Q: What does PBE+D3(BJ) give for an atomically thin sheet of SnSSe in C2/m (N = 3 layers) (remark: doubtful)?
A: The electron effective mass is 0.37 m_e.

Q: What does r2SCAN give for $\mathrm{Ag_{Zn}}$ (site 3 of 4) in zinc sulfide (ZnS) in R3m (on 1 of 16 sublattice sites) (remark: doubtful: the moment doesn't fit the electron count, so bands are partly filled on this k-mesh)?
A: The net spin magnetic moment per cell is 0.778 Bohr magnetons and the maximum atom-resolved spin moment is 0.154 Bohr magnetons.

Q: What does rev-vdW-DF2 give for $\mathrm{Cl_{Se}}$ (site 4 of 5) in W$_2$Mo$_2$Se$_5$Te$_3$ in P3m1 (on 1 of 15 sublattice sites) (remark: doubtful)?
A: The net spin magnetic moment per cell is 0.366 Bohr magnetons and the maximum atom-resolved spin moment is 0.068 Bohr magnetons.

Task: estimate the LDA result for a (11$\bar{2}$0) slab of hafnium tungsten nitride (HfWN$_2$) in P$\bar{6}$m2 (4.4-Å-thick slab).
Answer: calculated band gap 0.0 eV

Task: estimate the r2SCAN result for Co$_2$AsSb (010) in Cm (11.0-Å-thick slab).
Answer: electron work function 5.0 eV

Q: What does HSE06@PBE give for a (010) slab of cadmium mercury zinc selenide (CdHg$_2$Zn$_3$Se$_6$) in Cm (6.3-Å-thick slab)?
A: The calculated band gap is 2.1 eV.

Q: What does MACE-MPA-0 (machine-learned potential) give for intermetallic MnFeNi$_2$ in I$\bar{4}$m2?
A: The enthalpy of formation is 0.0 eV per atom.

Q: What does PBE give for $\mathrm{Ge_{Bi}}$ in lutetium bismuth aluminum oxide (LuBiAl$_2$O$_6$) in R3 (on 1 of 4 sublattice sites)?
A: The net spin magnetic moment per cell is 0.998 Bohr magnetons and the maximum atom-resolved spin moment is 0.286 Bohr magnetons.